Calculated properties

crystal, space group, functional, bulk modulus in the Reuss approximation at T = 300 K from the r2SCAN meta-GGA [GPa], observed
Hf2TaSi2 (hafnium tantalum silicide), P4/mbm, "r2SCAN, Reuss's bound at 300 K", 169.1, -
CaB2C6, Fmm2, "r2SCAN, Reuss's bound at 300 K", 93.7, -
Ti2GaN MAX phase, -, "r2SCAN, Reuss's bound at 300 K", 164.2, "bulk modulus = 189 GPa (hexagonal, fit to compression data up to about 50 GPa)"
Ti-Mo-Ga compound Ti3MoGa2, P-3m1, "r2SCAN, Reuss's bound at 300 K", 147.5, -
Th2Zn17-type Sm2Fe15Al2, R-3m, "r2SCAN, Reuss's bound at 300 K", 115.3, -
CaNi12B6 (calcium nickel boride), R-3m, "r2SCAN, Reuss's bound at 300 K", 183.5, -
perovskite gadolinium orthogallate, -, "r2SCAN, Reuss's bound at 300 K", 187.9, -
scheelite hafnium germanate, -, "r2SCAN, Reuss's bound at 300 K", 227.1, bulk modulus = 242 GPa
BaGdZn2Ge2 (barium gadolinium zinc germanide), P6_3/mmc, "r2SCAN, Reuss's bound at 300 K", 58.7, -